Bi2In3SbTe9 (space group Cm) by DFT (LDA) -> electronic DOS in a window of about ±0.4 eV centered on the Fermi energy 0.290 states/eV per atom
ordered Hf0.2Ti0.8C (space group I4/m), neutral Hf monovacancy (VHf), supercell size: 40 atoms by DFT-HSE06 -> electronic DOS in a window of about ±0.4 eV centered on the Fermi energy 0.162 states/eV per atom
Ti2Ag (space group I4/mmm), Au substituting for Ti, 1 in 18 by HSEsol -> electronic DOS in a window of about ±0.4 eV centered on the Fermi energy 0.469 states/eV per atom
B2 CoAl (space group Pm-3m), Zr substituting for Al, 1 in 16 by DFT-r2SCAN -> electronic DOS in a window of about ±0.4 eV centered on the Fermi energy 0.514 states/eV per atom
WMn2 (space group P63/mmc), Mo substituting for Mn (site 1 of 2), 1 in 24 by DFT (LDA) -> electronic DOS in a window of about ±0.4 eV centered on the Fermi energy 1.300 states/eV per atom
ZrPdZn11 (space group P-1), neutral Zn monovacancy (VZn) (next to 2 Pd and 8 Zn), supercell size: 26 atoms by DFT-r2SCAN -> electronic DOS in a window of about ±0.4 eV centered on the Fermi energy 0.333 states/eV per atom
Pd20Te7 (space group R-3), Mn substituting for Pd (site 3 of 4), 1 in 20 by DFT-PBEsol -> electronic DOS in a window of about ±0.4 eV centered on the Fermi energy 0.454 states/eV per atom, near-E_F spin polarization -5.13 %, total magnetization of the cell 4.298 μ_B, largest local magnetic moment (spin contribution) 4.024 μ_B
PtPd3In4 (space group R-3m), neutral interstitial H (H(i)), supercell size: 32 atoms by DFT-r2SCAN -> electronic DOS in a window of about ±0.4 eV centered on the Fermi energy 0.316 states/eV per atom